Calculations on tetragonal Hf4RuAl (I422, no. 97) with HSE06 yield a lowest optical phonon at the zone centre (negative if imaginary) of -71.42 cm⁻¹.
Calculations on tetragonal Ta2CoRu5 (I4/mmm, no. 139) (at p = 1.5 GPa) with OFR2 yield a volume of 13.9 Å³/atom.
Calculations on monoclinic TaV2CN2 (Cm, no. 8) with PBEsol yield an energy of formation of -0.94 eV/atom.
Calculations on In2AuAg (Fm-3m) (on the lattice of Mg2AuAg) with LDA+SOC (remark: doubtful) yield a mean Fermi velocity of 9.346 10⁵ m/s.
Calculations on Ga4BiSb3 (P-43m) with HSE06 yield a volume of 29.7 Å³/atom.
Calculations on tetragonal Hf4CB3 (P4/mmm, no. 123) with r2SCAN yield a calculated band gap of 0.00 eV.
Calculations on orthorhombic Rb2ZnO2 (Ibam, no. 72) with PBEsol yield a static permittivity of 13.4.
With PBEsol, we obtain for GeTiO4 (P2/c) a volume of 9.7 Å³/atom.
With r2SCAN, we obtain for tetragonal In2GaAl2P5 (I-4m2, no. 119) (remark: doubtful) a mean electron mass of 0.33 m_e.
With HISS, we obtain for tetragonal Zn3TeN4 (I-42m, no. 121) a mean electron mass of 0.21 m_e.
With PBEsol, we obtain for orthorhombic CaCuGa2Si (Imm2, no. 44) a lowest optical phonon at the zone centre (negative if imaginary) of 61.14 cm⁻¹, an electron-phonon coupling constant λ of 0.283 and an electrons' mean free path at 300 K of 14.26 nm.
Calculations on trigonal MoAlN2 (P3m1, no. 156) with PET-MAD-S 1.6 (machine-learned potential) yield an elastic constant C44 of 87.11 GPa, a Poisson's ratio (Hill average) of 0.293, a longitudinal speed of sound in a polycrystal of 8.433 km/s, a transverse speed of sound in a polycrystal of 4.559 km/s and an elastic Debye temperature of 679.4 K.
With r2SCAN, we obtain for tetragonal Sc2ZrAg3 (P4/mmm, no. 123) a volume of 19.9 Å³/atom.
With r2SCAN+SOC, we obtain for tetragonal Ag4SnSb (P4/mmm, no. 123) a volume of 20.4 Å³/atom.
With PBEsol, we obtain for monoclinic Al4GeO8 (C2/m, no. 12) (under uniaxial strain of +1% in the [100] direction) a volume of 10.0 Å³/atom.
Calculations on MgScIrNi (F-43m) (on the lattice of MgScIrRh) with LDA yield a calculated band gap of 0.00 eV.